Q: What does revPBE give for the (111) surface of AuCu3-type ScIn3 (space group Pm-3m) (7.7 Å film)?
A: The N(E) within ~0.2 eV of EF is 0.673 states/eV per atom.

Q: What does r2SCAN+SOC give for a (010) surface slab of Pd3P (about 7 Å thick, with Au for the outermost Pd)?
A: The N(E) within ~0.2 eV of EF is 0.352 states/eV per atom.

Q: What does r2SCAN+rVV10 give for TaPbS2 (space group P63/mmc) (remark: doubtful)?
A: The N(E) within ~0.2 eV of EF is 0.325 states/eV per atom.

Task: estimate the GGA-PBE result for HfTiH4(11-20) (space group R-3m, #166) (4.9 Å film).
Answer: N(E) within ~0.2 eV of EF 0.513 states/eV per atom